Computed values

amorphous InGaO_x (In/Ga = 1/2), Ga atom (bonded to 4 O; 2.70 Å from the defect) at interstitial H (charge +1; as a hydroxyl; nearest metals Ga at 2.3 Å, In at 2.6 Å, In at 2.6 Å, Ga at 2.7 Å and Ga at 2.7 Å) by r²SCAN (remark: such values missed their lab check; a learned potential made the glass) → NQCC C_Q for Ga-71 -14.1 MHz, quadrupole asymmetry parameter η 0.69